First-principles data

Crystal & Space group & System & Method & Remark & Result \\
\hline
HfN & Fm-3m & Os diffusion via vacancies, on Hf's site, paired with a vacancy of Hf & RPBE on r²SCAN geometries & not checked against measurements & solute-vacancy binding energy (positive if they attract) -0.10 eV \\
atomic H adsorbate on Si-terminated IrSi(011), indexed with b < a < c, with a preadsorbed Si density of 15.3 per nm² & - & 1.57 nm² cell & RPBE//rev-vdW-DF2 & the same calculation in rev-vdW-DF2 missed its lab check on clean surfaces; the surface itself rearranges; the layer is metastable & formation energy (against H2(g)) -0.68 eV; change in adsorption energy from the clean surface (positive if weaker) -0.45 eV \\
Co$_{35}$W$_{65}$ in amorphous form & - & melt-quenched, begun with parallel moments & r²SCAN on PBEsol geometries & not fully relaxed; this functional tends to overestimate metals' moments; a learned potential made the glass & mean size of an atom's magnetic moment 0.30 μB; largest size of an atom's magnetic moment 1.54 μB \\
hydroxylated rutile SnO$_{2}$(110) with terminal OH groups at 4.7 per nm² and bridging OH groups at 4.7 per nm² & - & C atom (in C4H12N2Sn; bonded to 3 H and N; one of 4 alike) of the adsorbed product of the step O-H* + O-Sn(NMe2)3* → (O)2Sn(NMe2)2* + HNMe2 (earlier: Sn(NMe2)4 binds at O-H and loses NMe2 as HNMe2), coverage 0.78 per nm² & r²SCAN on r²SCAN+rVV10 geometries & the product may have lower forms & Bader charge of C (ground state) 0.40 e; Bader charge of C (with the core hole, counting its charge) -0.74 e; adsorbate's gain of Bader electrons with the core hole (which overstates the charge transfer) 0.14; range of the initial-state C 1s shifts over the like atoms (highest less lowest) 0.30 eV \\